First-principles data

When P3̅m1 HfS2 with Re at 3.1×10²⁰ cm⁻³ on 2.08% of Hf sites (layered bulk, neutral dopants in a periodic supercell, undoped r2SCAN+rVV10 lattice parameters, without SOC) is calculated with TASK on r²SCAN+rVV10 geometries (remark: not checked against measurements; other states lie between the host-like edges), the computed minimum filled-to-empty band gap E_gap of the doped material across the Brillouin-zone sampling points is 1.802 eV.
When an ordered monolayer of the phosphonic acid C6H2F5O3P (R-PO(OH)2 → RPO3H* + ½ H2, R = pentafluorophenyl) on pristine (110) facet of W (2.83 molecules per square nanometre, with 1 in the computational cell) is calculated with rev-vdW-DF2 (remark: not checked against measurements), the ΔE_rxn per molecule (vs uncoated surface + gas, negative if favourable) is -2.87 eV, the reaction energy per unit area relative to the uncoated surface and gas-phase molecules (negative = favorable) is -8.1 eV/nm² and the WF of the uncoated surface is 5.07 eV.
We ran HSE06 on r²SCAN geometries on an O atom (bonded to 1 In and 2 Ga at 1.82 to 2.29 Å) in amorphous ternary oxide containing indium and gallium in a mole ratio of 3 to 1 (undefected host, quenched structure no. 5) (remark: such values missed their lab check; a learned potential made the glass) and found that its ¹⁷O quadrupolar coupling constant C_Q is 4.52 MHz.
We ran HISS on the vacancy-Mg pair (Vac_O–Mg_Hf) in monoclinic HfO2 (P2_1/c) (on O bonded to 3 Hf at 2.08 Å on average, magnetization 0 μB per cell at charge 0 and 1 μB per cell at charge -1, not the lowest-energy form at charge 0) (remark: the host also self-traps holes; such values missed their lab check) and found that its emission linewidth at 0 K for hole capture by the -1 charge state is 0.53 eV.
We ran r²SCAN+rVV10//rev-vdW-DF2 on the reaction Ru(CH2CHCH2)2(cod)* → Ru(CH2CHCH2)2* + cod* on Ru(0001) precovered with 7.5 NH per nm² (1.59 nm² cell, cod: 1,5-cyclooctadiene) (remark: the same calculation in rev-vdW-DF2 missed its lab check on clean surfaces' barriers; the layer has a lower arrangement that the search missed; it binds differently on the clean surface; the clean surface's value is doubtful) and found that its ΔE_TS relative to the clean surface (gas-phase reference for both) is 1.79 eV.
When a free-standing (110) film of 6 cation layers cut from rutile (P42/mnm) TiO2 (2×1 cell, bare, doped with 2 Dy for Ti and 1 O vacancy per 38 Å² cell, dopants in the outermost cation layer) is calculated with one-shot HSE06 on r²SCAN+rVV10 orbitals and geometries (remark: the same calculation in r2SCAN+rVV10 missed its lab check; includes a lasting rearrangement of the host), the Dy segregation energy from the middle of the slab, negative values favourable is -0.370 eV per Dy.
We ran HSE06 hybrid DFT on the N-Ga pair (N_i–Ga_Al) in w-AlN (charge +1, spin 1, about Cs symmetry, nucleus: N with 3 Al at 1.87 to 1.91 Å and 1 Ga at 1.89 Å, 2.85 Å from the atom with the most spin, mean of 2 alike) and found that its ¹⁴N isotropic hyperfine coupling constant is 2.93 MHz, its nitrogen-14 anisotropic hyperfine parameter (A∥ − a)/2 is 0.94 MHz, its ¹⁴N NQCC is 1.19 MHz, its nuclear quadrupole coupling asymmetry η is 0.15, its integrated spin magnetization in the atom's Voronoi volume is 0.031 electrons and its N_s↑ − N_s↓ in the atom's PAW sphere is 0.002 electrons.
When the reaction cyclo[CH(CH2CH3)CH2CH2CH2CH2]* → cyclo[C(CH2CH3)CH2CH2CH2CH2]* + H* on Al-terminated Ni2Al3(10-11) is calculated with r²SCAN+rVV10//rev-vdW-DF2 (remark: the same calculation in rev-vdW-DF2 missed its lab check), the forward activation barrier from the adsorbed reactant is 1.62 eV and the apparent activation energy relative to the gas-phase reactant is 1.05 eV.
We ran transition-state theory with Eckart tunneling on r²SCAN-D4//ωB97X-D3(BJ) on the formation of Ir(CH2CHCH2)(C2H5)I(CO)2 from Ir(CH2CHCH2)(CO)2 and CH3CH2I by gas-phase oxidative addition (remark: the same calculation in ωB97M-V missed its lab check on rates; may be far slower at low pressure; backside and radical paths weren't searched) and found that its log10 k at 100 °C (high-pressure limit, k in cm³ molecule⁻¹ s⁻¹) is -32.9, its log10 k at 200 °C (high-pressure limit, k in cm³ molecule⁻¹ s⁻¹) is -29.2, its log10 k at 300 °C (high-pressure limit, k in cm³ molecule⁻¹ s⁻¹) is -26.7 and its log10 k at 400 °C (high-pressure limit, k in cm³ molecule⁻¹ s⁻¹) is -25.0.
When a bilayer of α-In2Se3-type Ga2Te3 (fourfold side down) in AbBcA BaAcB stacking (sites lettered from the bottom, anions in capitals) is calculated with r²SCAN+rVV10 (remark: not checked against measurements; rough, as the gap is nearly or fully closed; a layer's own planes slip at some shifts, so it may keep its form only by symmetry), the out-of-plane potential difference (top minus bottom, in vacuum) is -1253.1 mV and the Δn_e transferred from the lower to the upper layer is -12.16 ×10¹² cm⁻².
When the second intermediate in Si–O bond cleavage of Si(OH)2F-OSiH3 (SiO2 cluster model) by H3PO4 in water (1 further explicit water, etchant at 1 mol/L, associative path; at this point: adduct) is calculated with B3LYP-D4/C-PCM, the Si–O_LG distance (LG: leaving group) is 1.992 Å.
We ran HSE06 hybrid DFT on C on N's site next to P on Si's site in Si2N2O (Cmc21) (charge -1, spin 1/2, about C1 symmetry) (remark: this charge is never the stable one) and found that its total spin-up minus spin-down population of the C atoms is 0.02 electrons, its total spin-up minus spin-down population of the N atoms is 0.28 electrons, its total spin-up minus spin-down population of the O atoms is 0.18 electrons, its total spin-up minus spin-down population of the P atoms is 0.45 electrons and its total spin-up minus spin-down population of the Si atoms is 0.07 electrons.
We ran r2SCAN meta-GGA on an O atom (bonded to 1 In and 2 Ga at 1.84 to 2.20 Å) in amorphous 2:1:2 indium-gallium-zinc oxide (undefected host, quenched structure no. 5) (remark: such values missed their lab check; a learned potential made the glass) and found that its ¹⁷O quadrupolar coupling constant C_Q is 5.51 MHz and its asymmetry parameter of the nuclear quadrupole interaction is 0.23.
When the reaction Ru(dmbd)(CO)3* → Ru(CH3C(CH)C(CH2)CH3)(CO)3* + H* on Al/Ru-terminated RuAl(110) (dmbd: 2,3-dimethylbutadiene) is calculated with rev-vdW-DF2 (remark: this method missed its lab check), the forward activation barrier from the adsorbed reactant is 0.25 eV and the apparent activation energy relative to the gas-phase reactant is -2.79 eV.
We ran r²SCAN+rVV10//rev-vdW-DF2 on the reaction CCCC(CF2)O* → CCCC(CF)O* + F* on Al/Cu-terminated θ-CuAl2(101) (remark: not checked against measurements; the surface itself rearranges) and found that its surface reaction energy ΔE, each adsorbate in its own cell is -1.51 eV.
We ran LC-ωPBE-D3(BJ)/SMD//B3LYP-D4 with no outer waters on the complex formation step C3H4N2 + [Bi(C3H4N2)(H2O)7]³⁺ ⇌ [Bi(C3H4N2)2(H2O)6]³⁺ + H2O in aqueous medium (ligand, in any protonation state: pyrazole) (remark: the same calculation in ωB97M-V/SMD missed its lab check; the method's mean absolute error on like measurements is 10.4 log units) and found that its lg K for complex formation at 25 °C is -0.3.